Computed values

Crystal & Case & Theory & Remark & Result \\
\hline
SiO$_{2}$ (amorphous, 4.1 surface OH per nm²) & C atom (in C6H16NSi; bonded to H, N and 2 C; one of 2 alike) of reacted SiH3(NiPr2) (split into C6H16NSi (on O) and H (on Si)), at a coverage of 0.69/nm² & r²SCAN on r²SCAN+rVV10 geometries & one small patch, and a learned potential made the glass; the surface is metastable, as it has a lower form; other products may be lower & Bader charge on C in the ground state 0.39 e; Bader charge on core-ionised C, counting the hole's positive charge -0.72 e; adsorbate's uptake of Bader electrons in response to core ionisation (overstates the charge transfer) 0.08 \\
Mo(110), with half a layer of O in threefold hollows (2×1) & C atom (bonded to 3 H and Al; one of 2 alike) of intact adsorbed AlMe3, coverage 0.89 per nm² & r²SCAN on r²SCAN+rVV10 geometries & at best metastable, as a reacted form is lower & Bader charge on C in the ground state -0.69 e; Bader charge on core-ionised C, counting the hole's positive charge -1.35 e; adsorbate's uptake of Bader electrons in response to core ionisation (overstates the charge transfer) 0.27; difference between the highest and lowest initial-state C 1s shifts of like atoms 0.18 eV \\
clean NiAl(110) & C atom (bonded to 3 H and Zn; one of 2 alike) of intact adsorbed ZnMe2, at a coverage of 1.08/nm² & r²SCAN on r²SCAN+rVV10 geometries & at best metastable, as a reacted form is lower & Bader charge on C in the ground state -0.40 e; Bader charge on core-ionised C, counting the hole's positive charge -1.22 e; adsorbate's uptake of Bader electrons in response to core ionisation (overstates the charge transfer) 0.47 \\
4H-SiC & phosphorus-vacancy pair ($\mathrm{P_{C}}$–$\mathrm{Va_{C}}$), 4H, q = -1, C site (4 × Si at 1.88–1.90 Å) & DFT (r2SCAN) & - & mean QTAIM charge q(C) of 2 atoms 3.3 Å from the centre of the defect -2.73 e; Si QTAIM charge (single atom, 3.4 Å from the defect centre, lower-valued of 2 site types there) 1.68 e; Bader charge of one Si atom 3.4 Å from the defect center (higher value of the 2 types at that distance) 1.74 e; Si QTAIM charge (single atom, 4.6 Å from the defect centre, lower-valued of 2 site types there) 1.80 e; Bader charge of one Si atom 4.6 Å from the defect center (higher value of the 2 types at that distance) 2.74 e \\
hydroxylated m-HfO$_{2}$($\bar{1}$11) slab with 2.3 singly coordinated and 2.3 bridge-bonded OH groups per nm² of surface & C atom (bonded to O and Ru; one of 3 alike) of intact adsorbed tricarbonyl(2,3-dimethylbutadiene)ruthenium, at a coverage of 0.76/nm² & r²SCAN on r²SCAN+rVV10 geometries & less sure, as electrons probably drifted into a level that the hole pulls down & Bader charge on core-ionised C, counting the hole's positive charge 0.38 e; adsorbate's uptake of Bader electrons in response to core ionisation (overstates the charge transfer) 0.11 \\
bare Rh(111) & C atom (in C5H5; bonded to H and 2 C, and to Rh of the surface; one of 5 alike) of the adsorbed product of the step RuCp2 → Ru(C5H5)* + C5H5*, coverage 1.01 per nm² & r²SCAN on r²SCAN+rVV10 geometries & the product may have lower forms & Bader charge on C in the ground state -0.09 e; Bader charge on core-ionised C, counting the hole's positive charge -1.17 e; adsorbate's uptake of Bader electrons in response to core ionisation (overstates the charge transfer) 0.87; difference between the highest and lowest initial-state C 1s shifts of like atoms 0.32 eV \\
bare monoclinic ZrO2(-111) & C atom (in C4F4; bonded to F and C, and to O of the surface) of reacted hexafluorobutadiene (split into C4F4 (on O and Zr) and 2 × F (on Zr)), coverage 0.75 per nm² & r²SCAN on r²SCAN+rVV10 geometries & other products may be lower; less sure, as electrons probably drifted into a level that the hole pulls down & Bader charge on core-ionised C, counting the hole's positive charge 0.50 e; adsorbate's uptake of Bader electrons in response to core ionisation (overstates the charge transfer) 1.05 \\
hydroxylated α-Al$_{2}$O$_{3}$(0001) slab carrying 15.3 bridging OH groups per square nanometer of surface & C atom (in C6H17HfN2O; bonded to 2 H, N and C; one of 2 alike) of the adsorbed product of the step O-Hf(NEtMe)3* + H2O → O-Hf(NEtMe)2(OH)* + HNEtMe (earlier: Hf(NEtMe)4 binds at O-H and loses NEtMe as HNEtMe), at a coverage of 0.73/nm² & r²SCAN on r²SCAN+rVV10 geometries & the product may have lower forms & Bader charge on C in the ground state 0.41 e; Bader charge on core-ionised C, counting the hole's positive charge -0.72 e; adsorbate's uptake of Bader electrons in response to core ionisation (overstates the charge transfer) 0.11 \\
Si(100)(2×1) with 0.5 ML OH and 0.5 ML H paired on each dimer, with OH confined to one side of the row & C atom (in C11H24N3Zr; bonded to 3 H and N; C-N 1.45 Å; one of 2 alike) of reacted ZrCp(NMe2)3 (turned into C11H24N3Zr (with H from the slab, on O)), at a coverage of 0.85/nm² & r²SCAN on r²SCAN+rVV10 geometries & other products may be lower & Bader charge on C in the ground state 0.35 e; Bader charge on core-ionised C, counting the hole's positive charge -0.80 e; adsorbate's uptake of Bader electrons in response to core ionisation (overstates the charge transfer) 0.10; difference between the highest and lowest initial-state C 1s shifts of like atoms 0.20 eV \\
clean Cu(111) surface & C atom (in C5O5W; bonded to O and W, and to Cu of the surface; one of 2 alike) of reacted W(CO)6 (split into C5O5W (on Cu) and CO (on Cu)), at a coverage of 1.14/nm² & r²SCAN on r²SCAN+rVV10 geometries & other products may be lower & Bader charge on C in the ground state 0.77 e; Bader charge on core-ionised C, counting the hole's positive charge 0.12 e; adsorbate's uptake of Bader electrons in response to core ionisation (overstates the charge transfer) 0.89 \\
pristine C54 TiSi$_{2}$(001) & C atom (bonded to H, C and N) of intact adsorbed pyrrole, at a coverage of 0.64/nm² & r²SCAN on r²SCAN+rVV10 geometries & the thin slab distorts; the surface is metastable, as it has a lower form & Bader charge on C in the ground state 0.20 e; Bader charge on core-ionised C, counting the hole's positive charge -0.90 e; adsorbate's uptake of Bader electrons in response to core ionisation (overstates the charge transfer) 0.66 \\
bare RuAl(110) & C atom (bonded to 3 H and N; one of 2 alike) of intact adsorbed SiMe3(NMe2), coverage 1.00 per nm² & r²SCAN on r²SCAN+rVV10 geometries & - & Bader charge on C in the ground state 0.30 e; Bader charge on core-ionised C, counting the hole's positive charge -0.82 e; adsorbate's uptake of Bader electrons in response to core ionisation (overstates the charge transfer) 0.39; difference between the highest and lowest initial-state C 1s shifts of like atoms 0.08 eV \\
OH-terminated anatase TiO$_{2}$(001) (4.7 terminal OH nm⁻²) & C atom (in C2H6In; bonded to 3 H and In; one of 2 alike) of the adsorbed product of the step O-H* + InMe3 → O-InMe2* + CH4, at a coverage of 0.78/nm² & r²SCAN on r²SCAN+rVV10 geometries & the real surface's full reconstruction is left out; the product may have lower forms & Bader charge on C in the ground state -0.26 e; Bader charge on core-ionised C, counting the hole's positive charge -1.21 e; adsorbate's uptake of Bader electrons in response to core ionisation (overstates the charge transfer) 0.13 \\
clean NiSi(010) surface (indexed in Pnma with b as the shortest axis) & C atom (bonded to O and 2 C, and to Si of the surface) of intact adsorbed hexafluoroacetylacetone (enol), at a coverage of 0.89/nm² & r²SCAN on r²SCAN+rVV10 geometries & the thin slab distorts; the surface is metastable, as it has a lower form & Bader charge on C in the ground state -0.03 e; Bader charge on core-ionised C, counting the hole's positive charge -0.70 e; adsorbate's uptake of Bader electrons in response to core ionisation (overstates the charge transfer) 0.64 \\
clean Ru(0001) surface & C atom (bonded to H, 2 C and Hf; one of 5 alike) of intact adsorbed HfCp2Me2, at a coverage of 0.99/nm² & r²SCAN on r²SCAN+rVV10 geometries & at best metastable, as a reacted form is lower; a charge-transfer final state, so the main line may lie higher & Bader charge on core-ionised C, counting the hole's positive charge -1.29 e; adsorbate's uptake of Bader electrons in response to core ionisation (overstates the charge transfer) 0.80 \\
clean W(110) surface & C atom (bonded to O and Ru, and to 3 W of the surface; one of 3 alike) of intact adsorbed tricarbonyl(2,3-dimethylbutadiene)ruthenium, at a coverage of 0.88/nm² & r²SCAN on r²SCAN+rVV10 geometries & at best metastable, as a reacted form is lower & Bader charge on C in the ground state -0.21 e; Bader charge on core-ionised C, counting the hole's positive charge -0.72 e; adsorbate's uptake of Bader electrons in response to core ionisation (overstates the charge transfer) 1.02; difference between the highest and lowest initial-state C 1s shifts of like atoms 0.09 eV \\
bare amorphous InGaZnO4 & C atom (bonded to H, O and 2 C) of intact adsorbed iPrOH, coverage 0.86 per nm² & r²SCAN on r²SCAN+rVV10 geometries & one small patch, and a learned potential made the glass & Bader charge on C in the ground state 0.44 e; Bader charge on core-ionised C, counting the hole's positive charge -0.60 e; adsorbate's uptake of Bader electrons in response to core ionisation (overstates the charge transfer) 0.14 \\
clean GaN(10$\bar{1}$0) & C atom (in CH3O; bonded to 3 H and O) of reacted MeOH (split into CH3O (on Ga) and H (on N)), at a coverage of 1.01/nm² & r²SCAN on r²SCAN+rVV10 geometries & other products may be lower & Bader charge on C in the ground state 0.55 e; Bader charge on core-ionised C, counting the hole's positive charge -0.57 e; adsorbate's uptake of Bader electrons in response to core ionisation (overstates the charge transfer) 0.16 \\
monoclinic Ga$_{2}$O$_{3}$ & carbon-germanium pair ($\mathrm{C_{O}}$–$\mathrm{Ge_{Ga}}$), charge +1, on the O site with 3 Ga at 1.84 to 1.94 Å and the Ga site with 4 O at 1.84 to 1.87 Å, atom: C with 1 O at 1.58 Å, 1 Ge at 1.91 Å and 2 Ga at 1.96 to 2.00 Å, part of the defect & DFT (r2SCAN) & - & ground-state Bader charge of C -0.74 e \\
bare TiN(100) & C atom (bonded to 3 H and O) of intact adsorbed MeOH, coverage 0.86 per nm² & r²SCAN on r²SCAN+rVV10 geometries & - & Bader charge on C in the ground state 0.48 e; Bader charge on core-ionised C, counting the hole's positive charge -0.72 e; adsorbate's uptake of Bader electrons in response to core ionisation (overstates the charge transfer) 0.67 \\
clean Ir(111) surface & C atom (in CH3Zn; bonded to 3 H and Zn) of reacted ZnMe2 (split into CH3Zn (on Ir) and CH3 (on Ir)), at a coverage of 0.98/nm² & r²SCAN on r²SCAN+rVV10 geometries & other products may be lower; a charge-transfer final state, so the main line may lie higher & Bader charge on core-ionised C, counting the hole's positive charge -1.17 e; adsorbate's uptake of Bader electrons in response to core ionisation (overstates the charge transfer) 0.59 \\
(OH + H)/Si$_{0.5}$Ge$_{0.5}$(100) (Si–OH and Ge–H on each dimer, alternate sides of the row) & C atom (in C5H8O2; bonded to O and 2 C) of reacted acetylacetone (enol) (inserted into a surface Ge-Si bond), at a coverage of 0.82/nm² & r²SCAN on r²SCAN+rVV10 geometries & one random arrangement of the alloy; other products may be lower; less sure, as electrons probably drifted into a level that the hole pulls down & Bader charge on core-ionised C, counting the hole's positive charge -0.60 e; adsorbate's uptake of Bader electrons in response to core ionisation (overstates the charge transfer) 0.29 \\
clean Co(0001) surface & C atom (in CH3; bonded to 3 H, and to 3 Co of the surface; one of 2 alike) of reacted AlMe3 (split into CH3Al (on Co) and 2 × CH3 (on Co)), at a coverage of 1.19/nm² & r²SCAN on r²SCAN+rVV10 geometries & other products may be lower & Bader charge on C in the ground state -0.44 e; Bader charge on core-ionised C, counting the hole's positive charge -1.24 e; adsorbate's uptake of Bader electrons in response to core ionisation (overstates the charge transfer) 0.66; difference between the highest and lowest initial-state C 1s shifts of like atoms 0.06 eV \\